Computed values

When As4BaCu2 (I4/mmm) is calculated with r2SCAN+rVV10, the shear modulus is 16 GPa and the Young modulus is 44 GPa.